Computed values

According to HSE06 on r²SCAN+rVV10 geometries, TiO₂ in the anatase structure with 1 Ti vacancy accompanying 2 Ti-site W per 16 formula units (energetically preferred among sampled configurations, mechanically free, C2 structure) (remark: not checked against measurements) has a theoretical band-gap energy of 3.4 eV.